DFT results

Crystal	Case	Method	Result
gaseous RuI	name: ruthenium monoiodide	ωB97X-D3(BJ)	Ru-I distance 2.515 Å
gas-phase protolysis Ru(EtCp)(dmpd) + HI → Ru(EtCp)I + Hdmpd	Hdmpd: 2,4-dimethyl-1,3-pentadiene, dmpd: 2,4-dimethylpentadienyl	ωB97X-D3(BJ)	Ru-I distance (new bond in the first product) 2.56 Å; Ru-I Mayer bond order (new bond in the first product) 0.96; Hirshfeld charge on the Ru in the first product 0.27 e; H-C distance (new bond in the second product) 1.10 Å; H-C Mayer bond order (new bond in the second product) 0.96